Computed values

Task: estimate the DFT (r2SCAN) result for orthorhombic ZnPt3O6 (space group Cmmm, no. 65).
Answer: high-frequency dielectric constant ε∞ 10.9, lattice contribution to the permittivity ε_latt 4.72, refractive index 3.30, refractive index anisotropy (Δn) 0.714, below-bandgap Fresnel reflectance 0.286 and electronic polarizability αe 20.5 Å³ per formula unit

Task: estimate the hybrid DFT (HSE06) result for monoclinic SbP5 (space group Cm, no. 8).
Answer: high-frequency dielectric constant ε∞ 11.0, refractive index 3.31, refractive index anisotropy (Δn) 0.516, below-bandgap Fresnel reflectance 0.288 and electronic polarizability αe 25.6 Å³ per formula unit

Q: What does r2SCAN and r2SCAN+rVV10 give for orthorhombic cesium sulfide (Cs2S) (space group Pnma, no. 62)?
A: The high-frequency dielectric constant ε∞ is 3.76, the lattice contribution to the permittivity ε_latt is 5.49, the refractive index is 1.94, the refractive index anisotropy (Δn) is 0.030, the below-bandgap Fresnel reflectance is 0.102 and the electronic polarizability αe is 13.4 Å³ per formula unit.

Q: What does hybrid DFT (HSE06) give for orthorhombic ScWO4 (space group Cmmm, no. 65)?
A: The high-frequency dielectric constant ε∞ is 4.83, the refractive index is 2.20, the refractive index anisotropy (Δn) is 0.246, the below-bandgap Fresnel reflectance is 0.140 and the electronic polarizability αe is 9.40 Å³ per formula unit.

Task: estimate the DFT (r2SCAN) result for Ca2(SO3)2·H2O (space group Pbcn).
Answer: high-frequency dielectric constant ε∞ 2.68, lattice contribution to the permittivity ε_latt 4.36, refractive index 1.64, refractive index anisotropy (Δn) 0.036, below-bandgap Fresnel reflectance 0.058 and electronic polarizability αe 14.5 Å³ per formula unit

Q: What does hybrid DFT (HSE06) give for Sr2Mg(BO3)2 (space group C2/m)?
A: The high-frequency dielectric constant ε∞ is 2.95, the refractive index is 1.72, the refractive index anisotropy (Δn) is 0.087, the below-bandgap Fresnel reflectance is 0.070 and the electronic polarizability αe is 11.7 Å³ per formula unit.

Q: What does hybrid DFT (HSE06) give for KAuSe (space group Cmcm)?
A: The high-frequency dielectric constant ε∞ is 4.64, the refractive index is 2.16, the refractive index anisotropy (Δn) is 0.480, the below-bandgap Fresnel reflectance is 0.134 and the electronic polarizability αe is 11.2 Å³ per formula unit.

Q: What does r2SCAN and HSE06 give for AgPdF6 (space group P-1)?
A: The high-frequency dielectric constant ε∞ is 3.60, the lattice contribution to the permittivity ε_latt is 2.31, the refractive index is 1.90, the refractive index anisotropy (Δn) is 0.148, the below-bandgap Fresnel reflectance is 0.096 and the electronic polarizability αe is 11.8 Å³ per formula unit.